We ran r²SCAN on Mg migration by the vacancy mechanism in Zr (space group P63/mmc) (on Zr's site, paired with a vacancy of Zr) and found that its Mg magnetic moment at the saddle point is 0 Bohr magnetons, its V_rel (saddle point) is -10.0 Å3 and its closest Mg-Zr contact in the saddle-point configuration is 2.88 angstrom.
We ran r2SCAN ΔSCF on HSE06 geometries on an O atom (bonded to 1 Si at 1.73 Å, 1 Zr at 2.14 Å and 1 Hf at 2.14 Å; 5.4 Å from the defect's centre; 0.3 Å into the amorphous SiO2 from the interface) at interstitial H (charge -1; 0.4 Å into the amorphous SiO2 from the interface) in a stack of orthorhombic Hf0.5Zr0.5O2(100) on amorphous SiO2 (remark: atoms' shifts narrowly missed their lab check; one small model of the interface; the alloy is an ordered stand-in; includes this model's interface dipole) and found that its O 1s BE shift with respect to the mean line of pristine o-Hf0.5Zr0.5O2 is -0.27 eV.
We ran ωB97X-D3(BJ) on the vapor-phase oxidative addition (OA) step RhH(CO)3 + SiHCl3 → RhH2(SiCl3)(CO)3 and found that its Hirshfeld atomic charge on rhodium in reactant 1 is 0.07 e, its length of the silicon–hydrogen bond that reacts in the second reactant is 1.47 angstrom, its Mayer bond order of the second reactant's reacting silicon–hydrogen bond is 0.94 and its Hirshfeld charge on Si in the second reactant is 0.35 e.
We ran HSE06 on r2SCAN+rVV10 geometries on polar orthorhombic (Pca21) ZrO2 ((011) film at +2% biaxial strain, uniform polarization reversal through the tetragonal structure) (remark: not checked against measurements) and found that its polarization reversal barrier is 41.9 meV per formula unit.
We ran optB86b-vdW on r2SCAN geometries on dissolved Pt in Re (space group P63/mmc) (remark: the same calculation in r2SCAN missed its lab check on differences between solutes) and found that its equilibrium E_a for diffusion via vacancies, from the ground-state site is 5.37 eV.
We ran harmonic transition-state theory on RPBE//rev-vdW-DF2 on HCOOH* → COOH* + H* on Rh(211) precovered with 5.6 Cl/nm² (1.07 nm² cell) (remark: the layer rearranges into a higher form than its reference, and a lower one may exist; the barrier may be too high, as the path starts above the reactants' lowest state) and found that its log10 of the backward rate constant in site⁻¹ s⁻¹ at 300 °C and unit coverages is 7.4.
We ran LDA on the polar Pca2₁ phase of HfO2 with 6.25 cat.% La and compensating vacancies on 1.56% of O sites ((001) film at 0% biaxial strain, one quasi-random Hf30La2O63 cell, uniform polarization reversal through the tetragonal structure) (remark: not checked against measurements; the tetragonal structure is distorted) and found that its polarization reversal barrier is 68.2 meV per formula unit, its energy offset of the reversed-polarization state from the starting state, without dopant migration is 42.4 meV per formula unit and its switched charge density along c divided by two (P_s) is 49.9 μC/cm2.
When Al on the Zn site complexed with N on the O site in zinc monoxide (in its lowest form at each charge) is calculated with HSEsol (remark: not checked against measurements), the relaxation volume in charge state 0 is -3.1 Å3, the biaxial strain coefficient of the formation energy, (001) plane, tensile strain positive, charge state q = 0 is 32 meV/%, the rate of change of the formation energy with uniaxial-stress tensile strain along [100], q = 0, lowest value over orientations is 8 meV/% and the dE_f/dε for uniaxial stress ∥ [100] (ε > 0 in tension, q = 0, max. over orientations) is 10 meV/%.
We ran PBEsol ΔSCF on r2SCAN geometries on Ge on the Y site complexed with a H interstitial defect in bixbyite yttrium sesquioxide (charge +2, on the Y site with 6 O at 2.25 to 2.33 Å, atom: Y with 6 O at 2.22 to 2.42 Å and 1 H at 2.33 Å, 2.3 Å from the defect) (remark: such values missed their lab check, which had only other elements) and found that its Y 3d core-level shift relative to the same site in the perfect crystal is 0.67 eV and its ΔE_B(Y 3d) relative to the perfect-crystal Y site average is 0.65 eV.
We ran r²SCAN on Sn diffusion along the (10-12)[1-210] symmetric tilt grain boundary in hcp Ru (remark: this method missed its lab check) and found that its activation energy Q for diffusion parallel to [1-210], incl. any defect formation is 3.62 eV, its activation energy Q for diffusion parallel to [10-1-1], incl. any defect formation is 4.14 eV, its activation energy in the easiest direction minus the bulk value is -1.16 eV and its Q_gb,min − Q_bulk + E_seg is -1.66 eV.
When a surface O atom (bonded to 2 Sn, and to Zn of the adsorbate; 0.7 Å below the adsorbate-free surface's top heavy atom) beside the adsorbed product of the step O-ZnEt* + H2O → O-Zn(OH)* + C2H6 (earlier: ZnEt2 binds at O-H and loses Et as C2H6) on hydroxylated rutile-phase SnO2(110) with 4.7 on-top OH and 4.7 bridging OH per square nanometre (coverage 0.78 per nm²) is calculated with r2SCAN on r2SCAN+rVV10 geometries (remark: the product may have lower forms), the ground-state partial charge on O from Bader analysis is -1.26 e and the final-state partial charge on O from Bader analysis, including the charge of the core hole is -0.78 e.
We ran G0W0 from r2SCAN + r2SCAN relaxation energies on a Ru interstitial defect in antiferroelectric lead(II) zirconate (remark: a lower state may be missing; less sure for a partly filled d or f shell; the host's gap is unsure; not converged with the cell's size; not checked against measurements) and found that its E(2+/+) - E_VBM is 2.20 eV, its E(+/0) - E_VBM is 2.60 eV and its E(0/2−) - E_VBM is 3.32 eV.
We ran LAK on r2SCAN geometries on a Ga atom (bonded to 5 O; 3.07 Å from the defect) at an O vacancy (charge +2; the missing O was bonded to 1 In and 2 Ga; nearest metals Ga at 2.0 Å, In at 2.0 Å, Ga at 3.0 Å, Ga at 3.1 Å and Ga at 3.5 Å) in non-crystalline In–Ga–Zn oxide with [In]:[Ga]:[Zn] = 2:3:1 (remark: such values missed their lab check; a learned potential made the glass) and found that its ⁷¹Ga NMR quadrupolar coupling parameter C_Q is -11.8 MHz.
When the reaction Zr* + 4 F* + 4 HBr(g) → Zr vacancy + ZrBr4(g) + 4 HF(g) at a top Zr atom (originally bonded to 6 F; already out on the surface, 6.4 Å from its lattice site) on fluorinated m-ZrO2(-111) with 18.0 F/nm² (in a rebuilt form of the surface, 1.33 nm² cell) is calculated with HSE06-D3(BJ)//r2SCAN+rVV10 (remark: r2SCAN+rVV10 missed its lab check on which materials etch; the surface has many rebuilt forms, and lower ones may exist; the surface is metastable, as it has a lower form), the overall reaction energy per atom removed is 2.86 eV.
When Al on the Hf site complexed with Zr on the Hf site in monoclinic hafnium(IV) oxide (space group P21/c) (charge 0, spin 1/2, about C1 symmetry, nucleus: Hf with 7 O at 2.04 to 2.29 Å, 2.29 Å from the atom with the most spin) is calculated with HSE06 (remark: a lower, rearranged state exists), the site spin magnetisation (Voronoi-cell integration) is -0.011 electrons, the p-orbital spin population in the atom's PAW sphere is -0.001 electrons and the atomic d spin population ρ_d (PAW sphere) is -0.010 electrons.
We ran r2SCAN on HSE06 geometries on Ag on the Ge site in rutile germanium(IV) oxide (space group P42/mnm) (charge -1, spin 1, about D2h symmetry, nucleus: Ge with 6 O at 1.84 to 1.92 Å, 3.44 Å from the atom with the most spin, mean of 4 alike) and found that its e²qQ/h of ⁷³Ge is 10.4 MHz and its site spin magnetisation (Voronoi-cell integration) is 0.001 electrons.